Computed values

K<sub>2</sub>SnAs<sub>2</sub>Se<sub>6</sub> (P-3); r2SCAN+rVV10 shifted to the HSE06 gap; calculated optical absorption onset relative to E<sub>g</sub> 0.35 eV; direct optical absorption onset E<sub>onset</sub> at 10 μm⁻¹ 1.81 eV; α<sub>direct</sub> at λ = 589 nm 8.2 per μm; ideal solar conversion efficiency of a 0.5 micron thick PV cell without phonon-assisted absorption 22.2 %
La<sub>2</sub>ReO<sub>5</sub> (lanthanum rhenium oxide) (I4/m); r²SCAN; mean Bader charge on lanthanum atoms 2.20 e; mean Bader charge on rhenium atoms 1.93 e; mean Bader charge on oxygen atoms -1.27 e
PuTa<sub>4</sub>O<sub>12</sub> (plutonium tantalum oxide) (I4/mmm); HSE06; calculated E<sub>gap</sub> 2.86 eV
InSn<sub>3</sub>Se<sub>4</sub> (indium tin selenide) (P4/mmm); r2SCAN+rVV10; average interband contribution to Im(ε) in the 800–2500 nm range 23
ZnInVCl6 (C2); r2SCAN+U+rVV10 shifted to the HSE06 gap; n(589 nm) at 36° from c 1.47; refractive index at 589 nm in a direction 34° from the a axis 1.98; refractive index n<sub>b</sub> at 589 nm 2.07
NH<sub>4</sub>FeMo<sub>2</sub>O<sub>8</sub> (Pnma); r2SCAN+U; mean Bader basin volume V<sub>Bader</sub> of N 14.6 Å3; mean Bader basin volume V<sub>Bader</sub> of H 2.6 Å3; mean Bader basin volume V<sub>Bader</sub> of Fe 7.5 Å3; mean Bader basin volume V<sub>Bader</sub> of Mo 10.8 Å3; mean Bader basin volume V<sub>Bader</sub> of O 16.0 Å3
β-osmium tetraphosphide (P-1); r²SCAN; 11 component of the elastic stiffness tensor in Voigt notation 296 GPa; 12 component of the elastic stiffness tensor in Voigt notation 114 GPa; 13 component of the elastic stiffness tensor in Voigt notation 108 GPa; 22 component of the elastic stiffness tensor in Voigt notation 303 GPa; 23 component of the elastic stiffness tensor in Voigt notation 108 GPa; 33 component of the elastic stiffness tensor in Voigt notation 302 GPa
HgGe2Br4 (Cm); r2SCAN+rVV10; formation energy from the elements -0.40 eV atom⁻¹
ThCr2Si2-type SrCo<sub>2</sub>Si<sub>2</sub>; r²SCAN; reflectance at 450 nm 40 %; reflectance at 550 nm 45 %; reflectance at 633 nm 43 %; reflectance at 650 nm 43 %
Na<sub>3</sub>In<sub>2</sub>RhO<sub>6</sub> (sodium indium rhodium oxide) (C2/m); r²SCAN; volume 11.8 Å3/atom
half-Heusler HfCoBi; r²SCAN; modulus of elasticity in shear 73.3 GPa; Young's modulus 186 GPa; Poisson's ratio ν 0.27; calculated density 12.7 g cm⁻³; bulk modulus 136 GPa; Ranganathan–Ostoja-Starzewski anisotropy index 0.26
Pt<sub>2</sub>RhIn intermetallic (I4/mmm); r²SCAN; Pt 5d orbital occupancy per atom 9.0; platinum 5d band centre (filled states only, Fermi level at zero) -3.44 eV; Rh 4d orbital occupancy per atom 8.3; rhodium 4d band centre (filled states only, Fermi level at zero) -2.42 eV; In 5s orbital occupancy per atom 1.1; indium 5s band centre (filled states only, Fermi level at zero) -6.98 eV
C3H10Cd2N2Se2 (Cmc21); r2SCAN+rVV10; mean Bader charge on nitrogen atoms -1.15 e; mean Bader charge on hydrogen atoms 0.17 e; mean Bader charge on cadmium atoms 0.84 e; mean Bader charge on carbon atoms 0.24 e; mean Bader charge on selenium atoms -0.89 e
Ba3LaTi4O12 (P4/mmm); r2SCAN+U; mean Bader basin volume V<sub>Bader</sub> of Ba 20.3 Å3; mean Bader basin volume V<sub>Bader</sub> of La 18.0 Å3; mean Bader basin volume V<sub>Bader</sub> of Ti 7.0 Å3; mean Bader basin volume V<sub>Bader</sub> of O 12.2 Å3
Sc<sub>6</sub>VBi<sub>2</sub> intermetallic (P-62m); r²SCAN; worst-axis resistivity scaling figure of merit ρ<sub>0</sub> × λ 84.6 ×10⁻¹⁶ Ω m²; transport spin polarization P<sub>t</sub> 23 %
Ta<sub>6</sub>CrFe<sub>5</sub> intermetallic (Cmmm); r²SCAN; N(E<sub>F</sub>) with SOC 0.59 per eV per atom; cohesive energy with SOC 6.01 eV atom⁻¹